PET-MAD-S 1.6 (machine-learned potential) gives the (110) face of thallium hexafluorogermanate (Tl2GeF6) (space group Fm-3m) (9.0 Å film) a γ_surf of 0.2 J m⁻².
r2SCAN meta-GGA gives ZrFePd4 (space group F-43m) a density of states within about 0.4 eV of the Fermi energy of 0.929 states/eV per atom, a spin polarization ratio near the Fermi energy of -57.81 % and a maximum spin magnetic moment on a single atom of 3.317 μ_B.
r2SCAN meta-GGA gives an Y2Ni6B(111) slab (space group Fm-3m) (4.5 Å film) a workfunction of 3.2 eV.
vdW-DF2 gives a v_P⁰ center in LaIrSiP (space group P4/nmm) (32-atom cell, from the pure elements) (remark: doubtful: it includes the strain energy of another functional's geometry) a formation energy E_f of 1.5 eV.
HISS predicts that trigonal Na3InCl6 has a theoretical widest band gap in the vicinity of the Fermi level of 6.231 eV and a theoretical E_gap (HOMO-LUMO) of 6.231 eV.
r2SCAN+rVV10 gives TiIrGe (space group Pnma) (remark: doubtful: it includes the strain energy of another functional's geometry) a formation energy from the elements of -0.8 eV/atom.
r2SCAN meta-GGA gives Hf3Ir5 (space group Pbam) a formation energy from the elements of -0.9 eV/atom.
r2SCAN+SOC predicts that CaPd2GeSi (space group P4/nmm) has a density of states within about 0.4 eV of the Fermi energy of 0.475 states/eV per atom.